Computed values

orthorhombic AlGa2PSb2 (Imm2, #44) by DFT (r2SCAN) → electron effective mass 0.26 electron masses
trigonal NiO4Pt (P-3m1, #164) by TM (remark: doubtful: the gap is so narrow that the bands may be inverted) → electron effective mass 1.17 electron masses
trigonal Al5As3InP3 (P3m1, #156), -1.5% uniaxial strain along [11-20] by GLLB-SC → electron effective mass 0.34 electron masses
Ti4PdPtNi2Si4 (Pm), on the lattice of Hf4PdPtNi2Si4 by hybrid DFT (HSE06) → electron effective mass 1.00 electron masses
tetragonal KMgRbSnTe4 (P4222, #93) by DFT (PBEsol) → electron effective mass 0.24 electron masses
α-SnSe (Pnma), +1.12% shear strain between [010] and [001] by OFR2 → electron effective mass 0.22 electron masses
C6H8Cl2N2Pt (P2/c) by LAK → electron effective mass 1.42 electron masses
tetragonal LaNaO6Sn2 (P4/mmm, #123) by r2SCAN+rVV10 → electron effective mass 0.25 electron masses